Calculated properties

Cu (Fm-3m), cleavage through a sheet of Al on Cu sites in the (111) plane, 6.03 Al per nm² or 1 per 3 primitive cells of the plane, neutral cell, cut between atomic planes 2.06 Å apart / r2SCAN+rVV10 on r2SCAN geometries (remark: not checked against measurements) / rigid ΔW_sep per Al atom (doped minus pure crystal) -0.29 eV / σ_max of the rigid traction–separation curve (estimated at the r²SCAN peak position) 23.0 GPa / estimated change in peak cohesive stress (σ_max − σ_max,pure)/σ_max,pure at the r2SCAN peak-traction opening -4.5 %
cubic ruthenium aluminide (Pm3̄m, cubic), brittle cleavage along a (110) sheet of Al solutes occupying Ru lattice sites, areal density 1.99 Al nm⁻² (1 in every 4 primitive cells of the plane), uncharged cell, interlayer spacing at the cut 2.11 Å, Ru and Al exposed on both surfaces / r2SCAN+rVV10 on r2SCAN geometries (remark: not checked against measurements; r2SCAN probably overstates the clean faces' magnetism) / rigid ΔW_sep per Al atom (doped minus pure crystal) -0.87 eV / σ_max of the rigid traction–separation curve (estimated at the r²SCAN peak position) 34.6 GPa / estimated change in peak cohesive stress (σ_max − σ_max,pure)/σ_max,pure at the r2SCAN peak-traction opening -5.6 %